Task: estimate the DFT (PBEsol) result for a nanosheet of Pb2SSe (+4% uniaxial strain along the shortest lattice vector, other dimensions fixed).
Answer: mean distance to the nearest neighbour 2.710 Å, height between the outermost atoms 2.760 Å, shortest distance from Se to its first shell of neighbours 2.765 Å and longest distance from Se to its first shell of neighbours 3.104 Å

Q: What does DFT (r2SCAN) give for In2SrAs2 [P63/mmc] (-3.6% axial strain along [11-20] at fixed cross-section)?
A: The mean distance to the nearest neighbour is 2.768 Å, the shortest distance from In to its first shell of neighbours is 2.681 Å and the longest distance from In to its first shell of neighbours is 2.769 Å.

Q: What does DFT (PBE) give for a nanosheet of Au2FeSiS4?
A: The mean distance to the nearest neighbour is 2.237 Å, the height between the outermost atoms is 4.905 Å, the lattice constant a is 6.297 Å, the lattice constant b is 7.495 Å and the mean distance from the Fe site to its 6 nearest neighbours is 2.544 Å.

Task: estimate the DFT (r2SCAN) result for NbHf5C6 [C2/m] (ε_biax = +2% in the (001) plane, all other strains zero).
Answer: mean distance to the nearest neighbour 2.319 Å, shortest distance from C to its first shell of neighbours 2.297 Å and longest distance from C to its first shell of neighbours 2.365 Å

Q: What does DFT (PBEsol) give for ScLaB4C4 [P4/m] (keeping the LaYB4C4 lattice)?
A: The mean distance to the nearest neighbour is 1.767 Å and the mean distance from the Sc site to its 16 nearest neighbours is 2.745 Å.

Task: estimate the DFT (PBEsol) result for NiPt5Ge3Si [Amm2] ([010]–[100] shear strain: +2.25%).
Answer: mean distance to the nearest neighbour 2.454 Å, shortest distance from Pt to its first shell of neighbours 2.409 Å and longest distance from Pt to its first shell of neighbours 2.979 Å

Task: estimate the DFT (PBE) result for ZnCdCa [Ima2] (ε_biax = +3% in the (001) plane, all other strains zero).
Answer: mean distance to the nearest neighbour 2.940 Å, shortest distance from Cd to its first shell of neighbours 2.830 Å and longest distance from Cd to its first shell of neighbours 3.562 Å

Task: estimate the DFT (PBEsol) result for a nanosheet of chromium antimony trisulfide (ε_biax = +1.2% in plane).
Answer: mean distance to the nearest neighbour 2.397 Å, height between the outermost atoms 6.128 Å, shortest distance from S to its first shell of neighbours 2.207 Å and longest distance from S to its first shell of neighbours 2.633 Å

Q: What does DFT (PBEsol) give for HfSiO4 [I-4m2] (on the lattice of HfTiO4)?
A: The mean distance to the nearest neighbour is 1.894 Å and the mean distance from the Si site to its 6 nearest neighbours is 1.909 Å.

Q: What does DFT (r2SCAN) give for Mo2W [P-3m1] (ε_biax = +3.6% in the (0001) plane, all other strains zero)?
A: The mean distance to the nearest neighbour is 2.737 Å, the shortest distance from Mo to its first shell of neighbours is 2.737 Å and the longest distance from Mo to its first shell of neighbours is 2.827 Å.

Q: What does PBE+D3(BJ) give for TaZr2SnSe3S5 [P3m1] (on the lattice of TaMo2SnSe3S5)?
A: The mean distance to the nearest neighbour is 2.539 Å and the mean distance from the Zr site to its 6 nearest neighbours is 2.547 Å.

Task: estimate the DFT (PBE) result for FeCu2GeS4 [Fmm2] ([010]–[001] shear strain: +4.5%).
Answer: mean distance to the nearest neighbour 2.288 Å, shortest distance from Fe to its first shell of neighbours 2.284 Å and longest distance from Fe to its first shell of neighbours 2.312 Å

Q: What does DFT (PBE) give for Al2Ga3InAs6 [C2] ([001]–[010] shear strain: +3.6%)?
A: The mean distance to the nearest neighbour is 2.493 Å, the shortest distance from Al to its first shell of neighbours is 2.477 Å and the longest distance from Al to its first shell of neighbours is 2.526 Å.

Q: What does PBE+D3(BJ) give for Bi3AsSe3Te3 [R3m] (keeping the Bi3SbSe3Te3 lattice)?
A: The mean distance to the nearest neighbour is 2.955 Å and the mean distance from the As site to its 6 nearest neighbours is 2.957 Å.

Task: estimate the DFT (PBEsol) result for tungsten dioxide [P42/mnm] (keeping the RuO2 lattice).
Answer: mean distance to the nearest neighbour 1.901 Å and mean distance from the W site to its 6 nearest neighbours 1.962 Å

Q: What does DFT (PBE) give for a nanosheet of SnTiS4 (ε_biax = +2% in plane)?
A: The mean distance to the nearest neighbour is 2.500 Å, the height between the outermost atoms is 2.842 Å, the shortest distance from Sn to its first shell of neighbours is 2.565 Å and the longest distance from Sn to its first shell of neighbours is 2.649 Å.